BaNiF$_{5}$ (P2$_{1}$2$_{1}$2$_{1}$) / r2SCAN+U and HSE06 / elastic constant (C11): 65.9 GPa / elastic constant (C12): 44.2 GPa / elastic constant (C13): 29.5 GPa / elastic constant (C22): 84.4 GPa / elastic constant (C23): 44.0 GPa / elastic constant (C33): 127 GPa